[ωB97M-V//r2SCAN+rVV10] (10-14) facet of NiCl2, reaction Ni* + CNCH3(g) → Ni(CNCH3)* at a top Ni atom (originally bonded to 5 Cl), 1.44 nm² cell (remark: not checked against measurements): ligand-uptake reaction energy = -0.99 eV
[ωB97M-V//r2SCAN+rVV10] amorphous Al2O3 with 7.2 F per nm², reaction Al(CH3)* + F* + CH4(g) → Al(CH3)2* + HF(g) at a top Al atom (originally bonded to 2 O and 2 F), 1.11 nm² cell (remark: not checked against measurements; a state may be metastable; one patch of a glass that a learned potential made; the surface is metastable, as it has a lower form): ligand-uptake reaction energy = 2.40 eV
[rev-vdW-DF2//r2SCAN+rVV10] (01-12) facet of InF3, reaction In(CH3)2* + F* + CH4(g) → In(CH3)3* + HF(g) at a top In atom (originally bonded to 6 F), 1.17 nm² cell (remark: not checked against measurements; a state may be metastable): ligand-uptake reaction energy = 1.97 eV
[r2SCAN+rVV10] fluorinated beta-Ga2O3(010), 11.6 F/nm², reaction Ga(acac)2* + F* + Sn(acac)2(g) → Ga(acac)3* + SnF(acac)(g) at a top Ga atom (originally bonded to 3 F and 2 O), 1.37 nm² cell (remark: not checked against measurements; a state may be metastable; crowded by its periodic images; the surface is metastable, as it has a lower form): ligand-uptake reaction energy = 0.39 eV
[ωB97M-V//r2SCAN+rVV10] surface-fluorinated wurtzite ZnO(10-10), θ(F) = 11.9 nm⁻², reaction Zn(CF3COO)* + F* + CF3COOH(g) → Zn(CF3COO)2* + HF(g) at a top Zn atom (originally bonded to 4 F and 1 O), 1.34 nm² cell (remark: not checked against measurements; the surface is metastable, as it has a lower form): ligand-uptake reaction energy = -1.04 eV
[r2SCAN+rVV10] HfF4(100), reaction Hf* + F* + Hacac(g) → Hf(acac)* + HF(g) at a top Hf atom (originally bonded to 6 F), 1.52 nm² cell (remark: not checked against measurements): ligand-uptake reaction energy = -1.25 eV
[rev-vdW-DF2//r2SCAN+rVV10] amorphous AlF3, reaction Al* + F* + H2(g) → AlH* + HF(g) at a top Al atom (originally bonded to 5 F), 1.39 nm² cell (remark: not checked against measurements; one site of one small amorphous model): ligand-uptake reaction energy = 1.66 eV
[ωB97M-V//r2SCAN+rVV10] (-111) crystal plane of beta-phase ZrF4, as a surface, reaction Zr* + F* + Zn(C2H5)2(g) → Zr(C2H5)* + ZnF(C2H5)(g) at a top Zr atom (originally bonded to 6 F), 1.80 nm² cell (remark: not checked against measurements): ligand-uptake reaction energy = 1.09 eV
[RPBE//r2SCAN+rVV10] fluorinated (110) face of rutile-phase SnO2 carrying 9.3 fluorine atoms per square nanometer, reaction Sn* + F* + HCl(g) → SnCl* + HF(g) at a top Sn atom (originally bonded to 5 O and 1 F), 1.29 nm² cell (remark: not checked against measurements; sensitive to the slab's thickness): ligand-uptake reaction energy = -0.08 eV
[ωB97M-V//r2SCAN+rVV10] (0001) facet of LaF3, reaction La(Me2amd)* + F* + H(Me2amd)(g) → La(Me2amd)2* + HF(g) (Me2amd = N,N'-dimethylacetamidinate) at a top La atom (originally bonded to 9 F), 1.33 nm² cell (remark: not checked against measurements; a state may be metastable): ligand-uptake reaction energy = 0.76 eV
[RPBE//r2SCAN+rVV10] δ-ZnCl2(100), reaction Zn* + Cl* + C2H6(g) → Zn(C2H5)* + HCl(g) at a top Zn atom (originally bonded to 4 Cl), 1.82 nm² cell (remark: not checked against measurements): ligand-uptake reaction energy = 2.27 eV
[RPBE//r2SCAN+rVV10] MgO (100) surface, no adsorbates, reaction MgCl2* + CO(g) → MgCl2(CO)* at a top Mg atom (originally bonded to 5 O), 1.41 nm² cell (remark: not checked against measurements; a state may be metastable): ligand-uptake reaction energy = 0.41 eV
[HSE06-D3(BJ)//r2SCAN+rVV10] amorphous HfO2 with 6.7 F per nm², reaction Hf(CH3)2* + F* + Al(CH3)3(g) → Hf(CH3)3* + AlF(CH3)2(g) at a top Hf atom (originally bonded to 5 F and 1 O), 1.19 nm² cell (remark: not checked against measurements; a state may be metastable; one patch of a glass that a learned potential made; the surface is metastable, as it has a lower form): ligand-uptake reaction energy = 0.54 eV
[ωB97M-V//r2SCAN+rVV10] F-terminated m-ZrO2(-111) (18.0 F nm⁻²), reaction Zr(NMe2)* + F* + HNMe2(g) → Zr(NMe2)2* + HF(g) at a top Zr atom (originally bonded to already come out onto the surface, 6.4 Å from its site, and has 6 F), in a rebuilt form of the surface, 1.33 nm² cell (remark: not checked against measurements; includes a rearrangement of the surface; the surface has many rebuilt forms, and lower ones may exist; the surface is metastable, as it has a lower form): ligand-uptake reaction energy = 0.96 eV
[HSE06-D3(BJ)//r2SCAN+rVV10] (10-10) facet of LaCl3, reaction La(hfac)2* + Cl* + Hhfac(g) → La(hfac)3* + HCl(g) at a top La atom (originally bonded to 8 Cl), 1.96 nm² cell (remark: not checked against measurements; a state may be metastable): ligand-uptake reaction energy = 0.34 eV
[rev-vdW-DF2//r2SCAN+rVV10] Rh(111) with an adatom, reaction RhCl2* + CO(g) → RhCl2(CO)* at the added Rh atom (originally bonded to 3 Rh), 1.55 nm² cell (remark: not checked against measurements; a state may be metastable; its electronic state is in doubt; r2SCAN+rVV10's magnetism here may be an artefact): ligand-uptake reaction energy = -1.79 eV
[r2SCAN+rVV10] anatase TiO2(101) covered with 10.3 F per nm², reaction Ti(acac)3* + F* + Hacac(g) → Ti(acac)4* + HF(g) at a top Ti atom (originally bonded to 4 O and 2 F), 1.16 nm² cell (remark: not checked against measurements; a state may be metastable; crowded by its periodic images): ligand-uptake reaction energy = 0.81 eV
[RPBE//r2SCAN+rVV10] fluorinated In2O3(111) surface of the bixbyite phase at a F coverage of 3.4 nm⁻², reaction In(acac)2* + F* + Sn(acac)2(g) → In(acac)3* + SnF(acac)(g) at a top In atom (originally bonded to 3 O and 3 F), 1.78 nm² cell (remark: not checked against measurements; a state may be metastable): ligand-uptake reaction energy = 1.45 eV
[HSE06-D3(BJ)//r2SCAN+rVV10] amorphous SiO2 with 4.1 F per nm², reaction Si* + F* + SiH4(g) → SiH* + SiH3F(g) at a top Si atom (originally bonded to 3 O and 1 F), 1.45 nm² cell (remark: not checked against measurements; one patch of a glass that a learned potential made): ligand-uptake reaction energy = 0.27 eV
[RPBE//r2SCAN+rVV10] fivefold site on the (100) surface of ScF3, reaction ScCl* + F* + HCl(g) → ScCl2* + HF(g) at a top Sc atom (originally bonded to 5 F), 1.62 nm² cell (remark: not checked against measurements; a state may be metastable): ligand-uptake reaction energy = 0.78 eV
[HSE06-D3(BJ)//r2SCAN+rVV10] (110) facet of ZnF2, reaction Zn(CO)* + CO(g) → Zn(CO)2* at a top Zn atom (originally bonded to 5 F), 1.65 nm² cell (remark: not checked against measurements; a state may be metastable): ligand-uptake reaction energy = 0.94 eV
[r2SCAN+rVV10] Co(0001) with an adatom, reaction Co(CO)* + CO(g) → Co(CO)2* at the added Co atom (originally bonded to 3 Co), 1.31 nm² cell (remark: not checked against measurements; a state may be metastable): ligand-uptake reaction energy = -2.54 eV
[HSE06-D3(BJ)//r2SCAN+rVV10] Cu2O (111) surface, no adsorbates, reaction Cu* + Hacac(g) → Cu(acac)* + H* (on O) at a top Cu atom (originally bonded to 1 O), 1.24 nm² cell (remark: not checked against measurements): ligand-uptake reaction energy = -1.31 eV
[HSE06-D3(BJ)//r2SCAN+rVV10] (100) facet of HfF4, reaction HfBr3* + F* + SiBr4(g) → HfBr4* + SiFBr3(g) at a top Hf atom (originally bonded to 6 F), 1.52 nm² cell (remark: not checked against measurements; a state may be metastable): ligand-uptake reaction energy = 0.41 eV